Simulation summary

DFT-r2SCAN gives P5Sr (space group P2_1/m, monoclinic) a C11 of 37.2 GPa, a C12 of 33.0 GPa, a C13 of 23.3 GPa, a C22 of 116 GPa, a C23 of 22.2 GPa and a C33 of 108 GPa.
DFT-HSE06 predicts that As2CrO8Ra (space group C2/m, monoclinic) has a calculated minimum direct energy gap of 2.44 eV and a calculated fundamental gap including spin–orbit effects of 2.41 eV.
DFT-r2SCAN predicts that CuSSeZn (space group R3m, rhombohedral) has a copper 3d density of states at the Fermi energy per eV per copper atom of 0.69, a zinc 3d density of states at the Fermi energy per eV per zinc atom of 0.040, a selenium 4p density of states at the Fermi energy per eV per selenium atom of 0.58 and a sulfur 3p density of states at the Fermi energy per eV per sulfur atom of 0.76.
r2SCAN+rVV10 predicts that Ac6CdSi2S14 (space group P3) has an average QTAIM charge of Cd of 0.92 e, an average QTAIM charge of Ac of 2.11 e, an average QTAIM charge of Si of 2.71 e and an average QTAIM charge of S of -1.35 e.
r2SCAN+U+rVV10 shifted to the HSE06 gap gives Br3MnNa (space group R-3, rhombohedral) a n(E ⊥ c) at 589 nm of 1.88 and an index of refraction along c at a wavelength of 589 nm of 1.87.
DFT-r2SCAN gives Au4La3Si2 (space group C2/m, monoclinic) a C44 of 40.2 GPa, a C55 of 36.8 GPa, a C66 of 36.6 GPa, a C15 of -16.4 GPa, a C25 of -9.6 GPa and a C35 of -15.3 GPa.
r2SCAN+U gives CoO6RuSr (space group P312, trigonal) an average electron effective mass of 2.40 mₑ.
DFT-r2SCAN predicts that Sr2MgAu3Zn4 (space group P-4m2) has a real part of the relative permittivity at 633 nm of -16 and an imaginary permittivity ε″ at 633 nm of 14.
DFT-HSE06 predicts that Cl2Fe2O4Sr3 (space group I4/mmm, tetragonal) has a calculated minimum direct energy gap of 3.46 eV.
DFT-r2SCAN gives BaCa6Sr6 (space group P6/mmm, hexagonal) a theoretical density of 2.16 g/cc.
DFT-r2SCAN predicts that Al6SrZn2 (space group P4/mmm, tetragonal) has a shear elastic modulus of 31.4 GPa, a Young's modulus (Y) of 82.1 GPa, a Poisson's ratio of 0.31, a theoretical density of 3.81 g/cc, an inverse volume compressibility of 71.1 GPa and a universal anisotropy of 0.58.
r2SCAN+rVV10 gives KPRaS4 (space group Pnma, orthorhombic) a n(K 3p) per atom summed over filled states of 6.0, a centroid of the occupied K 3p PDOS (E_VBM = 0) of -13.32 eV, a n(P 3p) per atom summed over filled states of 2.8, a n(S 3p) per atom summed over filled states of 4.9 and a centroid of the occupied S 3p PDOS (E_VBM = 0) of -1.99 eV.